Simulation summary

Task: estimate the r²SCAN+rVV10 result for the reaction Hf-O + HF → Hf-F + H-O of one molecule with one Hf-O bond in HfO₂ glass (at one 2.25 Å bond picked as typical, with the attacked Hf bonded to 7 O, and the leaving O to 4 Hf at angles of 94°, 102° and 125° to the bond, in the product) (remark: a learned potential made the glass; other bonds change too; the molecule splits at another bond first).
Answer: Bader effective charge of the Hf being attacked 2.64 e, leaving O Bader charge -1.37 e, Bader charge on the F atom of the molecule -0.78 e and Bader charge q(H) of the transferred atom 0.63 e

Q: What does r²SCAN+rVV10 give for the reaction Hf-O + HF → Hf-F + H-O of one molecule with one Hf-O bond in Hf₂Si₂O₅N₂ glass (at one 1.89 Å bond picked as typical, with the attacked Hf bonded to 3 O and 2 N, and the leaving O to 1 Si and 1 Hf at an angle of 157° to the bond, at the transition state) (remark: a learned potential made the glass; the attacked bond doesn't fully break)?
A: The Bader effective charge of the Hf being attacked is 2.58 e, the leaving O Bader charge is -1.44 e, the Bader charge on the F atom of the molecule is -0.76 e and the Bader charge q(H) of the transferred atom is 0.68 e.

Task: estimate the r²SCAN+rVV10 result for the reaction Hf-O + NH3 → Hf-NH2 + H-O of one molecule with one Hf-O bond in HfSiO₄ glass (at one 2.11 Å bond picked as typical, with the attacked Hf bonded to 6 O, and the leaving O to 1 Si and 2 Hf at angles of 92° and 135° to the bond, with the molecule beside it, before it reacts) (remark: a learned potential made the glass).
Answer: Bader effective charge of the Hf being attacked 2.68 e, leaving O Bader charge -1.49 e, Bader charge on the N atom of the molecule -1.28 e and Bader charge q(H) of the transferred atom 0.46 e